First-principles data

| formula | symmetry | system | functional | remark | result |
|---|---|---|---|---|---|
| Hg₃S₅Zn₂ | Cm | - | DFT-HSE06 | - | calculated band-gap energy 1.29 eV |
| 2H-YCuO2 | P63/mmc | +2.4% biaxial strain in the (10-10) plane | DFT-PBEsol | - | strain-induced change in total energy 12.75 meV/atom; average of the two in-plane principal stresses (tension taken as positive) 5.871 GPa |
| Ni₂Si₃V | R3m | - | DFT-HSE06 | - | DOS within ~0.2 eV of EF 0.317 states/eV per atom |
| Al₅Co₂NiPt₂ | Amm2 | - | DFT-r2SCAN | - | DOS within ~0.2 eV of EF 0.394 states/eV per atom; spin polarization near the Fermi level -11.06 %; maximum site-projected spin moment 1.011 μ_B |
| Ga2PSb | P3m1 | - | r²SCAN+SOC | - | formation energy from the elements -0.28 eV per atom |
| GaIn3AlN5 | Imm2 | - | DFT-PBEsol | - | B0 156 GPa |
| Co₂Ni₄PdPt | Pmmm | - | DFT-PBEsol | - | density 11.69 g cm⁻³; mean NN distance 2.536 angstrom; cell length a 3.585 angstrom; b-axis length 3.611 angstrom; lattice constant c 7.178 angstrom; ⟨d⟩ from the Pt site to its 12 NNs 2.542 angstrom |
| PtNi3 | I4/mmm | - | optB88-vdW | doubtful: it includes the strain energy of another functional's geometry | formation energy from the elements -0.06 eV per atom |
| B2 ruthenium monoaluminide | Pm3̄m | +1.5% shear deformation between [001] and [110] | DFT-r2SCAN | - | DOS within ~0.2 eV of EF 0.749 states/eV per atom; ⟨vF⟩ 5.852 10⁵ m/s; strain-induced change in total energy 1.279 meV/atom; shear stress 2.071 GPa |
| ClGa₂IS₂ | Pmm2 | - | rev-vdW-DF2 | - | formation energy from the elements -0.75 eV per atom |
| AlCo₅PtW | Amm2 | - | MACE-MPA-0 (machine-learned potential) | - | B0 230 GPa |
| AuC₆F₅ | Cmcm | - | HSE06+D3 | - | calculated band-gap energy 2.81 eV |